Calculated properties

CH$_{2}$ insertion step at the H$_{3}$C–SiH$_{3}$ bond by OrbMol (a learned potential, on PBE0 structures) -> reaction energy E$_{rxn}$ -431.99 kJ/mol, singlet–triplet gap of the inserting species -39.25 kJ/mol
BF insertion step at the H$_{3}$C–SiH$_{3}$ bond by CCSD(T) (Psi4, basis: jun-cc-pV(Q+d)Z) -> reaction energy E$_{rxn}$ -176.85 kJ/mol, singlet–triplet gap of the inserting species 347.56 kJ/mol